Relaxed structures from a DFT study of the etch step (*N)2(*NH)SiH + H2O(g) → (*N)2(*NH)Si(OH) + H2(g) (H2O replacing H) on β-Si3N4(0001) with 6.0 Si-H and 6.0 NH per nm²

They can include metastable forms, forms that only their symmetry keeps from distorting, and reference structures, such as a clean host or a free molecule. Many lattices were held, and may come from another functional. Learned potentials proposed many of the starting structures, and made any amorphous part.

A slab (36 H, 60 N, 1 O and 45 Si atoms), relaxed in r2SCAN+rVV10 with the first 60 atoms held:
142
Lattice="13.1581 0 0 -6.5791 11.3953 0 0 0 22.5" pbc="T T F"
H 10.907 0.976 6
H 6.859 1.361 6
H 1.971 1.461 6
H 4.328 4.775 6
H 0.28 5.159 6
H 8.55 5.26 6
H -2.251 8.573 6
H 6.859 8.958 6
H 1.971 9.058 6
H 4.546 1.866 6.36
H -0.657 2.727 6.36
H 9.268 3.005 6.359
H -2.033 5.664 6.36
H 5.922 6.525 6.36
H 2.69 6.803 6.359
H 4.546 9.463 6.36
H -0.657 10.323 6.36
H -3.89 10.602 6.359
N 8.772 0 7.197
Si 10.487 0.212 7.197
Si 7.731 1.378 7.197
Si 1.52 2.207 7.197
N -0.203 2.392 7.197
N 4.609 2.426 7.197
N 8.752 2.779 7.197
N 2.193 3.798 7.197
Si 3.908 4.011 7.197
Si 1.152 5.177 7.197
Si 8.099 6.006 7.197
N -1.97 6.225 7.197
N 6.376 6.19 7.197
N 2.173 6.577 7.197
N -4.386 7.597 7.197
Si -2.672 7.809 7.197
Si 7.731 8.975 7.197
Si 1.52 9.804 7.197
N -0.203 9.989 7.197
N 4.609 10.023 7.197
N -4.406 10.375 7.197
N 4.386 0 8.649
N 10.985 1.02 8.649
N 1.97 1.372 8.649
N 6.782 1.406 8.649
Si 5.059 1.591 8.649
Si -1.152 2.42 8.649
Si 9.251 3.586 8.649
N -2.193 3.798 8.649
N 4.406 4.818 8.649
N 0.203 5.205 8.649
N 8.549 5.171 8.649
Si -1.52 5.39 8.649
Si 5.427 6.218 8.649
Si 2.672 7.384 8.649
N 4.386 7.597 8.649
N -2.173 8.617 8.649
N 1.97 8.969 8.649
N 6.782 9.003 8.649
Si 5.059 9.188 8.649
Si -1.152 10.017 8.649
Si -3.908 11.183 8.649
N 8.771 -0.001 10.109
Si 10.487 0.202 10.093
Si 7.738 1.385 10.094
Si 1.507 2.206 10.099
N -0.22 2.392 10.102
N 4.615 2.41 10.102
N 8.758 2.791 10.102
N 2.194 3.793 10.113
Si 3.91 3.997 10.095
Si 1.162 5.181 10.094
Si 8.088 6.011 10.093
N -1.963 6.213 10.103
N 6.361 6.195 10.103
N 2.184 6.587 10.102
N -4.387 7.6 10.113
Si -2.67 7.798 10.093
Si 7.74 8.987 10.093
Si 1.509 9.808 10.094
N -0.219 9.988 10.103
N 4.617 10.011 10.103
N -4.397 10.391 10.103
N 10.96 1.022 11.531
N 1.962 1.382 11.548
N 6.79 1.387 11.533
N 4.39 4.816 11.533
N 0.215 5.184 11.532
N 8.561 5.19 11.532
N -2.192 8.615 11.535
N 1.981 8.986 11.532
N 6.795 9.002 11.537
Si 5.076 1.593 11.572
Si -1.167 2.407 11.562
Si 9.239 3.601 11.565
Si -1.499 5.383 11.563
Si 5.418 6.203 11.567
Si 2.665 7.399 11.567
Si 5.075 9.191 11.569
Si -1.158 10.002 11.567
Si -3.915 11.201 11.568
N 10.96 3.799 11.671
N 4.388 7.599 11.68
N -2.195 11.393 11.686
N -0.155 2.375 12.943
N 8.697 2.743 12.949
N 6.438 6.171 12.949
N 2.122 6.539 12.949
Si 10.471 0.257 13.006
Si 7.697 1.351 13.009
Si 1.544 2.214 13.017
N 4.601 2.485 12.955
Si 3.898 4.046 13.007
Si 1.124 5.146 13.007
Si 8.14 5.99 13.007
N -1.965 6.278 12.953
Si -2.67 7.832 13.003
Si 7.705 8.929 13.005
Si 1.561 9.794 13.006
N -0.145 9.961 12.953
N 4.604 10.092 12.953
N -4.426 10.321 12.975
N 8.769 0.001 13.155
N 2.193 3.797 13.155
N -4.375 7.59 13.16
H -3.663 10.276 13.646
H 4.36 1.891 13.743
H -0.613 2.668 13.797
H 9.193 2.988 13.797
H -2.005 5.722 13.799
H 5.973 6.455 13.803
H 2.63 6.771 13.794
H 4.544 9.533 13.796
H -0.59 10.318 13.79
H 1.789 0.445 14.247
H 10.943 1.043 14.166
H 6.784 1.365 14.17
H 4.362 4.847 14.161
H 0.209 5.165 14.168
H 8.581 5.189 14.169
H -2.209 8.633 14.161
H 6.784 8.949 14.161
H 2.009 8.993 14.166
O 2.027 1.382 14.342

A slab (36 H, 60 N, 1 O and 45 Si atoms), relaxed in r2SCAN+rVV10 with the first 60 atoms held:
142
Lattice="13.1581 0 0 -6.5791 11.3953 0 0 0 22.5" pbc="T T F"
H 10.907 0.976 6
H 6.859 1.361 6
H 1.971 1.461 6
H 4.328 4.775 6
H 0.28 5.159 6
H 8.55 5.26 6
H -2.251 8.573 6
H 6.859 8.958 6
H 1.971 9.058 6
H 4.546 1.866 6.36
H -0.657 2.727 6.36
H 9.269 3.005 6.359
H -2.033 5.664 6.36
H 5.922 6.525 6.36
H 2.689 6.803 6.359
H 4.546 9.463 6.36
H -0.657 10.323 6.36
H -3.89 10.602 6.359
N 8.772 0 7.197
Si 10.487 0.212 7.197
Si 7.731 1.379 7.197
Si 1.52 2.207 7.197
N -0.203 2.392 7.197
N 4.609 2.426 7.197
N 8.752 2.779 7.197
N 2.193 3.798 7.197
Si 3.908 4.011 7.197
Si 1.152 5.177 7.197
Si 8.099 6.006 7.197
N -1.97 6.225 7.197
N 6.376 6.191 7.197
N 2.173 6.577 7.197
N -4.386 7.597 7.197
Si -2.672 7.809 7.197
Si 7.731 8.975 7.197
Si 1.52 9.804 7.197
N -0.203 9.989 7.197
N 4.609 10.023 7.197
N -4.406 10.375 7.197
N 4.386 0 8.649
N 10.985 1.02 8.649
N 1.97 1.372 8.649
N 6.783 1.406 8.649
Si 5.059 1.591 8.649
Si -1.152 2.42 8.649
Si 9.251 3.586 8.649
N -2.193 3.799 8.649
N 4.406 4.818 8.649
N 0.203 5.205 8.649
N 8.549 5.171 8.649
Si -1.52 5.389 8.649
Si 5.427 6.218 8.649
Si 2.672 7.384 8.649
N 4.386 7.597 8.649
N -2.173 8.617 8.649
N 1.97 8.969 8.649
N 6.782 9.003 8.649
Si 5.059 9.188 8.649
Si -1.152 10.017 8.649
Si -3.908 11.183 8.649
N 8.772 -0.001 10.109
Si 10.487 0.201 10.092
Si 7.74 1.386 10.092
Si 1.51 2.207 10.099
N -0.217 2.39 10.103
N 4.617 2.416 10.098
N 8.762 2.79 10.102
N 2.192 3.796 10.116
Si 3.909 4 10.092
Si 1.159 5.184 10.094
Si 8.088 6.011 10.092
N -1.962 6.214 10.102
N 6.361 6.19 10.102
N 2.18 6.589 10.103
N -4.385 7.597 10.107
Si -2.67 7.8 10.094
Si 7.738 8.981 10.093
Si 1.507 9.809 10.093
N -0.219 9.99 10.103
N 4.616 10.01 10.102
N -4.401 10.39 10.105
N 10.96 1.023 11.531
N 6.794 1.391 11.53
N 4.383 4.822 11.53
N 0.212 5.187 11.534
N 8.559 5.188 11.53
N -2.201 8.625 11.533
N 1.98 8.989 11.533
N 6.787 8.963 11.527
N 1.981 1.393 11.554
Si 5.08 1.595 11.562
Si -1.168 2.407 11.561
Si 9.24 3.602 11.565
Si -1.506 5.393 11.567
Si 5.418 6.206 11.566
Si 2.662 7.403 11.565
Si 5.077 9.185 11.565
Si -1.165 10.008 11.566
Si -3.913 11.193 11.573
N 4.387 0.008 11.669
N -2.195 3.801 11.677
N 4.383 7.597 11.68
N -0.151 2.371 12.945
N 4.61 2.496 12.946
N 8.699 2.743 12.949
N -1.978 6.296 12.948
N 4.606 10.09 12.947
N -4.459 10.329 12.944
Si 10.474 0.253 13.004
Si 7.699 1.351 13.006
Si 1.546 2.219 13.001
Si 3.9 4.054 13
Si 1.119 5.159 13.007
Si 8.139 5.995 13.003
N 6.432 6.156 12.951
N 2.119 6.547 12.952
Si -2.688 7.86 13.01
Si 7.701 8.946 13.001
Si 1.555 9.796 13.006
N -0.149 9.965 12.95
N 8.771 0.001 13.156
N 2.19 3.806 13.169
N 8.767 7.595 13.152
H 4.432 1.894 13.742
H -0.613 2.688 13.789
H 9.197 2.986 13.796
H -2.025 5.742 13.794
H 5.976 6.478 13.796
H 2.63 6.781 13.794
H 4.567 9.537 13.795
H -0.611 10.276 13.796
H -4.252 10.802 13.817
H 10.946 1.038 14.166
H 6.785 1.367 14.168
H 4.36 4.843 14.165
H 0.205 5.17 14.171
H 8.585 5.194 14.165
H -2.211 8.631 14.176
H 1.999 8.996 14.169
H 6.789 8.976 14.167
O 2.049 1.357 14.328
H 2.223 1.925 15.084
